Computed values

Crystal; Space group; System; Theory; Remark; Result
t-ZrO₂:Lu (P42/nmc) with 6.25% Lu on the cation sublattice and 1.56% charge-compensating V_O on the O sublattice; -; clamped to the polar phase's (001) plane at -2% biaxial strain, in its own lowest orientation, one quasi-random Zr30Lu2O63 cell; LDA; the same calculation in r2SCAN+rVV10 missed its lab check; energy referenced to the polar Pca21 film -32.3 meV per formula unit
SiO₂/Si(001) interface (model 3); -; Si dangling bond (backed by three Si, a centre of the Pb family) near the interface, 0.9 Å into the Si from interface 1, total charge 0, reaction: Si-H + HCl → Si-Cl + H2; HISS + transition-state theory with a kT/h prefactor; "one path at one site in one model; not checked against measurements"; "log10(k_forward [s⁻¹]), ZPE included, at 125 °C 0.0; log10(k_forward [s⁻¹]), ZPE included, at 400 °C 5.5; log10 k_r (s⁻¹, ZPE-corrected, T = 125 °C) -9.9; log10 k_r (s⁻¹, ZPE-corrected, T = 400 °C) -0.4"
NbN; Fm3̄m, no. 225; in shear on (110) along [001], other stresses relaxed; r2SCAN; in r2SCAN the structure is unstable, or nearly so, even before it's strained; separation of the niobium–nitrogen neighbours most extended by the load when sheared to 48.1% strain 2.324 Å
reaction of adsorbed Al(CH₃)₂ with adsorbed CoCl₂ to form adsorbed Al(CH₃)₂Cl and CoCl on Co(0001); -; -; optB88-vdW//rev-vdW-DF2; "the same calculation in rev-vdW-DF2 missed its lab check; the path may rise further; only an estimate, as no saddle converged; a reactant or product has no intact minimum; further bonds break past the saddle"; E_a relative to separately adsorbed reactants 0.24 eV
(101) face of alpha-cristobalite SiO₂ carrying 4.9 hydroxyls per square nanometre as single silanols; -; "O atom (in Cl2H2O2W; bonded to H and W; accepting an H bond from O; one of 2 alike) of the adsorbed product of the step O-WCl3(OH)* + H2O → O-WCl2(OH)2* + HCl (earlier: WCl5 binds at O-H and loses Cl as HCl, then H2O replaces the grafted group's Cl with OH, releasing HCl), coverage 0.61 per nm²"; r2SCAN ΔSCF on r2SCAN+rVV10 geometries; "its lab check passed, but had no case like this; the product may have lower forms"; "O 1s binding energy (referenced to the vacuum level of the adsorbate-free surface, calibrated to one measured line) 537.88 eV; O 1s binding energy shift relative to the substrate peak -0.10 eV; initial-state component of the O 1s binding energy shift with respect to the substrate line 0.41 eV; final-state (screening) contribution to the O 1s binding energy shift from the substrate line -0.51 eV"
W at the Σ19 (331)[11̄0] symmetric tilt grain boundary in fcc Cu; -; 0.9 solute atoms per nm²; PBEsol; the same calculation in r2SCAN missed its lab check; most negative segregation energy among the sites, from the most stable site in bulk Cu (negative = attractive) -0.39 eV
a-InGaZnO₄ (cooling rate 270 K/ps); -; "O atom (neighbours In at 2.03 Å (which has 5 O), In at 2.04 Å (5 O), In at 2.36 Å (6 O); 3.99 Å from the defect) at an O vacancy (charge 0; the missing O was bonded to 1 In, 1 Ga and 2 Zn; nearest metals In at 1.6 Å, Zn at 1.8 Å, Ga at 2.3 Å, Zn at 2.8 Å and Ga at 3.4 Å), 1 eV broadening, energy scale calibrated to ZnO's measured peak"; LAK with a full core hole on r2SCAN geometries; "such values missed their lab check; a learned potential made the glass"; "oxygen K-edge photoabsorption onset (defined by σ reaching 0.25 Mb) 530.86 eV; O K-edge XAS centroid (528–548 eV) 538.36 eV; 1st peak energy in O K-XANES (of 3 peaks) 532.5 eV; E_peak (O K-edge XAS, 2nd of 3 peaks) 537.5 eV; energy position of peak 3 of 3 in the O K-edge absorption spectrum 544.0 eV"
amorphous Ga-Zn oxide (Ga:Zn = 1:5); -; "O atom (bonded to 1 Ga and 3 Zn; 2.83 Å from the defect) at an O vacancy holding two H (charge 0; as two H on metals; the missing O was bonded to 1 Ga and 3 Zn; nearest metals Ga at 1.6 Å, Zn at 2.1 Å, Zn at 2.2 Å, Zn at 3.0 Å and Zn at 3.5 Å)"; r2SCAN; "not checked against measurements; a learned potential made the glass; includes a lasting rearrangement of the glass; with the core hole its sign may differ"; "initial-state O 1s binding energy relative to the average for oxygen in the defect-free film 0.03 eV; O 1s binding energy shift in the initial-state approximation, relative to the same atom without the defect 0.14 eV"
monoclinic HfO₂; P2₁/c, no. 14; Ni at an interstitial site, net spin 0 μB at charge 0 and 1 μB at charge -1; DD-r2SCAN; "a lower electronic state was found; one charge is never the lowest (negative U); such values missed their lab check"; vertical absorption energy for exciting an electron from the defect at charge -1 to the conduction band 1.99 eV
F_N in the TiN(001)/a-HfO₂/TiN(001) stack; -; in the electrode's outer plane at interface 1, at a site bonded to 5 Ti, 8.6×10¹³ per cm²; HSE06; one site in one model; atoms-in-molecules (AIM) net charge on the fluorine atom -0.88 e
the reaction MoCp2Cl2(g) + 2/3 BH3(g) → Mo(s) + 2 CpH(g) + 2/3 BCl3(g); -; -; rev-vdW-DF2; this method missed its lab check, putting depositions too far uphill; "E_elec(products) − E_elec(reactants) -0.41 eV; reaction free energy at 200 °C with each gas at 1 bar -1.30 eV; reaction free energy at 300 °C with each gas at 1 bar -1.48 eV; reaction free energy at 400 °C with each gas at 1 bar -1.65 eV"
Nb–N bond cleavage in NbO(OH)₂-NHNbO(OH)₂ (a cluster model of an oxidized niobium nitride surface) by OH⁻ in aqueous solution; -; 3 further explicit waters, etchant at 1 mol/L, hydrolysis; B3LYP-D4/C-PCM; "this method missed its lab check; the metal has fewer neighbors than in many solids, so may react far more easily than its film; the metal may hold too few waters; ωB97M-V's barriers on metals are below measured ones; forms with a further bridge, which can be much lower, were left out"; free energy rise between the two structures that determine the ωB97M-V barrier (25 °C) 32.8 kJ mol⁻¹
the reaction H2* → 2 H* on Ir(211) precovered with 14.6 F per nm²; -; 1.09 nm² cell; harmonic transition-state theory on r2SCAN+rVV10//rev-vdW-DF2; "the same calculation in rev-vdW-DF2 missed its lab check on clean surfaces' barriers; the layer has a lower arrangement that the search missed; the layer rearranges into a higher form than its reference, and a lower one may exist; getting through the layer probably has a higher barrier"; "log10 k_f(200 °C) in s⁻¹ 11.5; log10 k_f(300 °C) in s⁻¹ 11.2; log10 k_f(400 °C) in s⁻¹ 10.9; log10 of the reactive sticking probability at 300 °C, assuming no blocking by the layer -0.4"
rutile GeO2; P42/mnm; N on O's site, net spin 0 μB at charge +5 and 1 μB at charge +4, in a metastable form at charge +4; HSE06; "it has rearranged away from the named sites; the same atoms are lower as another defect; an unsure charge correction; such energies were too low in their lab check"; "vertical absorption energy for exciting an electron from the defect at charge +4 to the conduction band 2.84 eV; vertical emission energy for radiative capture of a hole by the defect in charge state +4 0.93 eV"
W; Im-3m; ordered alloy with Ni on 1 of 16 W sites, neutral W15Ni cell of symmetry Pm-3m, in tension along [100], other stresses relaxed; RPBE; -; "true stress at 1% tensile strain 3.18 GPa; true stress at 2.5% tensile strain 7.56 GPa; true stress at 5% tensile strain 13.8 GPa; true stress at 7.5% tensile strain 18.7 GPa; true stress at 10% tensile strain 21.2 GPa; true stress at 12.5% tensile strain 22.0 GPa"
amorphous phase of In-Ga-Zn-O with 1:4:1 cation stoichiometry; -; Ga atom (bonded to 4 O at 1.82 to 1.88 Å) (the 2nd highest in coupling of 3 such), defect-free, quenched sample 4; HSE06 on r2SCAN geometries; "such values missed their lab check; a learned potential made the glass"; quadrupole interaction constant C_Q of the ⁷¹Ga nucleus 16.9 MHz
GaN; P63mc; interstitial O at the threading mixed (a+c) dislocation, Burgers vector 1/3⟨11-23⟩, line along [0001], glide plane (1-100), lowest core structure found, one defect per 10.4 Å of line; dielectric-dependent r2SCAN hybrid on r2SCAN geometries; "the same calculation in r2SCAN missed its lab check in Si; the core shifts or is rebuilt, so it depends on the defects' spacing; may not be converged with the cell's size"; E_b to the dislocation (E_b > 0 attractive), E_F at midgap, q_core = +1, q_bulk = 0 4.50 eV
splitting of chemisorbed HF into fluorine and hydrogen adatoms on Ru(0001) pre-covered by fluorine at 11.8 atoms/nm²; -; 1.02 nm² cell; r2SCAN+rVV10//rev-vdW-DF2; "the same calculation in rev-vdW-DF2 missed its lab check on clean surfaces' barriers; it binds differently on the clean surface"; transition-state energy relative to that on the clean surface, both referenced to the gas phase 1.07 eV
bixbyite Y₂O₃; -; complex formed by a vacant Y site and a N dopant on an O site, charge -3, spin 1/2, on the Y site with 6 O at a mean 2.28 Å, about C1 symmetry; r2SCAN on HSE06 geometries; -; "spin population summed over all N atoms 0.90 electrons; spin population summed over all O atoms 0.09 electrons; spin population summed over all Y atoms 0.01 electrons"
C; Fd3̄m, no. 227; complex formed by substitutional O and substitutional Be, net spin 1 μB at charge -1 and 0 μB at charge -2; HISS; such values missed their lab check; "relaxation energy in charge state -1, from the equilibrium geometry of charge state -2 0.29 eV; Huang-Rhys parameter for charge state -1, from the relaxed geometry of charge state -2 3.8; ħω_eff, charge state q = -1, along the -1/-2 configuration coordinate 77 meV; relaxation energy in charge state -2, from the equilibrium geometry of charge state -1 0.26 eV; Huang-Rhys parameter for charge state -2, from the relaxed geometry of charge state -1 3.7; ħω_eff, charge state q = -2, along the -1/-2 configuration coordinate 72 meV"
(100) surface of LiF; -; ligand transfer F* + In(CH3)3 → CH3* + InF(CH3)2, which hands CH3 to a top Li atom (originally bonded to 5 F), 1.18 nm² cell; r2SCAN+rVV10; "this method missed its lab check on barriers; a higher saddle may lie on the way; no saddle was found; the ligand ends on another atom"; overall activation energy with desorption included, taken as the largest climb from any state to a later one 3.06 eV
RuSi; Pm3̄m, no. 221; Ta dopant on a Ru site; RPBE on r2SCAN geometries; not checked against measurements; solution energy of Ta relative to bulk Ta and bulk Ru 1.77 eV
gas-phase reaction between GaF₃ and GeH₃ yielding GaF₂ and GeH₃F by abstraction; -; -; transition-state theory with Eckart tunneling on r2SCAN-D4//ωB97X-D3(BJ); overstated, as the saddle lies below the reactants; "log10 rate constant (cm3 molecule-1 s-1, 100 °C, high-P limit) -9.8; log10 rate constant (cm3 molecule-1 s-1, 200 °C, high-P limit) -10.4; log10 rate constant (cm3 molecule-1 s-1, 300 °C, high-P limit) -10.8; log10 rate constant (cm3 molecule-1 s-1, 400 °C, high-P limit) -11.1"
amorphous In-Ga oxide (In:Ga = 1:2); -; "Ga atom (neighbours O at 1.81, 1.85 and 1.87 Å; H at 1.59 Å; nearest metal In at 3.35 Å; 1.59 Å from the defect) at an O vacancy holding one H (charge -1; as H on metal; the missing O was bonded to 3 Ga; nearest metals Ga at 1.6 Å, Ga at 2.1 Å, Ga at 2.9 Å, In at 3.1 Å and In at 3.4 Å)"; r2SCAN; "such values missed their lab check; a learned potential made the glass; metals trap two of the electrons, and in HSE06 such forms are almost never as stable as charge +1; includes a lasting rearrangement of the glass"; "quadrupole interaction constant C_Q of the ⁷¹Ga nucleus 18.6 MHz; η_Q 0.50"
amorphous GaZnO_x (Ga/Zn = 2/1); -; "O atom (neighbours Ga at 1.84 Å (which has 4 O), Ga at 1.95 Å (3 O), Zn at 2.03 Å (4 O), Zn at 2.38 Å (5 O); 3.26 Å from the defect) at an O vacancy (charge 0; the missing O was bonded to 2 Ga and 1 Zn; nearest metals Ga at 1.5 Å, Ga at 1.5 Å, Zn at 2.3 Å, Ga at 2.9 Å and Ga at 3.3 Å)"; r2SCAN with half a core hole; "such values missed their lab check; a learned potential made the glass"; "change in oxygen K-edge X-ray absorption onset energy from that of the same atom without the defect -0.57 eV; ΔE_centroid (O K-edge XAS, relative to the same atom without the defect) 0.01 eV"
reaction CH₃OH* → CH₃O* + H* on Al-terminated D023-ZrAl₃(110); -; -; r2SCAN+rVV10//rev-vdW-DF2; not checked against measurements; ΔE_rxn (species adsorbed separately) -1.38 eV
p(2×2) asymmetric-dimer model of clean Si(100); -; one impact of a neutral 25 eV Br atom, incident along the normal, on a line that passes 1.79 Å from Si at the top and 0.84 Å from Si 1.4 Å below the top, slab at 0 K; r2SCAN; "not checked against measurements; a longer run might end differently; one trajectory, not a mean"; energy of the relaxed slab containing the Br, plus the ejecta at rest, minus that of the untouched slab and the free projectile -1.44 eV
vicinal 4H-SiC(0001) surface with bilayer steps and H termination; -; reaction AlCH3(g) + H* → AlH(CH3)* (insertion in a surface bond) at a surface C atom at a step's edge, 2.62 nm² cell; ωB97M-V//r2SCAN+rVV10 with a CCSD(T) cluster correction; "not checked against measurements; a barrierless path may exist"; "barrier height referenced to the adsorbed state 1.59 eV; transition-state energy relative to the separated reactants 1.36 eV; activation energy for the back reaction 2.63 eV; overall energy barrier (largest rise from any state to a later one) 1.59 eV"
•N≡Ga3 dangling bond with an added F, near the interface of Si₃N₄ on polar-face GaN; -; 1.1 Å into the GaN from interface 2, the N face, (000-1), of GaN against Si3N4; r2SCAN; "one site in one model; the site was built around H, so may be tight; a lower structure may be missing; the passivant doesn't stay bonded at the defect; the defect moves or rebonds away from this site; its depth differs with its charge; not checked against measurements"; "binding energy with respect to atomic F (positive = exothermic binding), q = -1 → -1 3.37 eV; energy gain on capture of a neutral F atom from vacuum (Fermi level at the centre of the GaN gap, positive if exothermic) 3.37 eV; E_bind(F) (isolated-atom reference, exothermic positive, E_F = E_CBM of GaN) 4.53 eV"
HfSiO4; I41/amd; Y on Hf's site next to Y on Hf's site, in its lowest form at each charge; DD-r2SCAN; "the supercell may bias an open shell's anisotropy; not checked against measurements"; "slope of the defect formation energy versus biaxial strain in the (001) plane (tensile positive) for charge state 0 -423 meV/%; strain derivative of the defect formation energy for uniaxial stress along [100] (tensile strain positive), charge state 0, minimum over defect orientations -262 meV/%; maximum ∂E_form/∂ε over orientations, uniaxial tension along [100] with lateral relaxation, charge state 0 -139 meV/%"
SiF₂I₂ adsorbed on the Co/Si termination of CoSi₂(110); -; -; r2SCAN+rVV10//rev-vdW-DF2; the same calculation in rev-vdW-DF2 missed its lab check; "E_ad (negative = bound) -0.89 eV; formation energy relative to HF(g), SiH₄(g), HI(g) and H₂(g) -4.88 eV"
reactant complex of the gas-phase abstraction Rh(Me-amd)(CO)2 + Cl → Rh(CH3NC(CH2)NCH3)(CO)2 + HCl; -; "doublet; Me-amd: N,N'-dimethylacetamidinate"; PBE0-D3(BJ)//ωB97X-D3(BJ); not checked against measurements; ΔH_298 with respect to the isolated reactants -177.3 kJ mol⁻¹